Calculated properties

amorphous InGaZnO₄ generated with a cooling rate of 270 K/ps, Ga atom (bonded to 4 O; to 5 O without the defect; 2.31 Å from the defect) at an O vacancy holding one H (charge -1; as H on metal; the missing O was bonded to 1 In, 1 Ga and 1 Zn; nearest metals Zn at 1.6 Å, In at 2.0 Å, Ga at 2.5 Å, Zn at 3.1 Å and Zn at 3.5 Å) / r²SCAN (remark: such values missed their lab check; a learned potential made the glass; it may ionize in a larger cell; metals trap two of the electrons, and in HSE06 such forms are almost never as stable as charge +1; includes a lasting rearrangement of the glass) / quadrupole coupling C_Q of ⁷¹Ga 25.8 MHz / field-gradient asymmetry η 0.53
amorphous In-Ga oxide (In:Ga = 3:1), Ga atom (neighbours O at 1.87, 1.91, 1.95, 1.95 and 2.04 Å; nearest metal In at 2.99 Å; 2.52 Å from the defect) at interstitial H (charge +1; as a hydroxyl; nearest metals Ga at 2.4 Å, In at 2.5 Å, Ga at 2.5 Å, In at 2.6 Å and In at 3.3 Å) / HSE06 on r²SCAN geometries (remark: such values missed their lab check; a learned potential made the glass) / quadrupole coupling C_Q of ⁷¹Ga 13.2 MHz / field-gradient asymmetry η 0.40
amorphous phase of In-Ga-Zn-O with 2:1:2 cation stoichiometry, Ga atom (bonded to 4 O; 3.74 Å from the defect) at an O vacancy (charge 0; the missing O was bonded to 1 In and 2 Ga; nearest metals Ga at 1.2 Å, In at 1.9 Å, Ga at 2.1 Å, Ga at 3.3 Å and Zn at 3.4 Å) / r²SCAN (remark: such values missed their lab check; a learned potential made the glass; it may ionize in a larger cell) / quadrupole coupling C_Q of ⁷¹Ga -18.2 MHz / field-gradient asymmetry η 0.42
amorphous Ga₂O₃ (a-Ga₂O₃), Ga atom (bonded to 5 O at 1.81 to 2.30 Å) (the higher in coupling of 2 such), defect-free, quenched sample 1 / r²SCAN with semicore states (remark: such values missed their lab check; a learned potential made the glass) / quadrupole coupling C_Q of ⁷¹Ga 18.9 MHz
amorphous In-Ga oxide (In:Ga = 2:1), Ga atom (bonded to 4 O at 1.84 to 1.95 Å), defect-free, quenched sample 2 / HSE06 on r²SCAN geometries (remark: such values missed their lab check; a learned potential made the glass) / quadrupole coupling C_Q of ⁷¹Ga 27.7 MHz
amorphous In-Ga mixed oxide with a molar In-to-Ga ratio of 1:5, Ga atom (bonded to 4 O at 1.82 to 1.84 Å), defect-free, quenched sample 2 / LAK on r²SCAN geometries (remark: such values missed their lab check; a learned potential made the glass) / quadrupole coupling C_Q of ⁷¹Ga 12.5 MHz
amorphous In-Ga-Zn oxide (In:Ga:Zn = 2:1:1), Ga atom (bonded to 5 O at 1.86 to 2.11 Å), defect-free, quenched sample 2 / r²SCAN (remark: such values missed their lab check; a learned potential made the glass) / quadrupole coupling C_Q of ⁷¹Ga -15.4 MHz / field-gradient asymmetry η 0.40
amorphous In-Ga-Zn oxide (In:Ga:Zn = 3:1:2), Ga atom (bonded to 4 O; 3.45 Å from the defect) at an O vacancy (charge +2; the missing O was bonded to 2 In and 1 Ga; nearest metals In at 2.3 Å, In at 2.4 Å, Ga at 2.6 Å, Zn at 3.4 Å and Ga at 3.5 Å) / r²SCAN (remark: such values missed their lab check; a learned potential made the glass) / quadrupole coupling C_Q of ⁷¹Ga -18.2 MHz / field-gradient asymmetry η 0.11
amorphous Ga-Zn mixed oxide with a molar Ga-to-Zn ratio of 5:1, Ga atom (bonded to 4 O at 1.81 to 1.92 Å), defect-free, quenched sample 2 / LAK on r²SCAN geometries (remark: such values missed their lab check; a learned potential made the glass; the sign means little, as η is near 1) / quadrupole coupling C_Q of ⁷¹Ga 14.7 MHz
amorphous phase of In-Ga-Zn-O with 1:4:1 cation stoichiometry, Ga atom (bonded to 4 O; to 5 O without the defect; 2.73 Å from the defect) at interstitial H (charge +1; as a hydroxyl; nearest metals Ga at 2.5 Å, Ga at 2.5 Å, Ga at 2.7 Å, Ga at 2.7 Å and Ga at 2.8 Å) / r²SCAN (remark: such values missed their lab check; a learned potential made the glass) / quadrupole coupling C_Q of ⁷¹Ga 21.2 MHz / field-gradient asymmetry η 0.36
amorphous phase of In-Ga-Zn-O with 3:2:1 cation stoichiometry, Ga atom (bonded to 4 O; 2.91 Å from the defect) at an O vacancy holding one H (charge +1; as H on metal; the missing O was bonded to 2 In and 1 Zn; nearest metals In at 1.9 Å, Zn at 2.3 Å, In at 2.6 Å, Ga at 2.9 Å and Ga at 3.3 Å) / r²SCAN (remark: such values missed their lab check; a learned potential made the glass; includes a lasting rearrangement of the glass) / quadrupole coupling C_Q of ⁷¹Ga -17.8 MHz / field-gradient asymmetry η 0.67
amorphous In-Ga mixed oxide with a molar In-to-Ga ratio of 1:2, Ga atom (bonded to 4 O at 1.85 to 1.88 Å), defect-free, quenched sample 2 / r²SCAN with semicore states (remark: such values missed their lab check; a learned potential made the glass) / quadrupole coupling C_Q of ⁷¹Ga 11.0 MHz